Q: What does finite-field PBEsol give for those unreacted O-H bonds that were held in place (1 per cell) around the step O-SiMe3* + Al2Me6 → O-Al2Me5* + SiMe4 (earlier: SiMe3(NMe2) binds at O-H and loses NMe2 as HNMe2) on SiO2(101) (α-cristobalite, 4.9 single silanols/nm²) (1.6 nm² cell) (remark: not checked against measurements; each bond is taken as a local mode)?
A: The integrated molar absorption coefficient summed over their IR stretching bands (before the step, field normal to the surface) is 29 km/mol.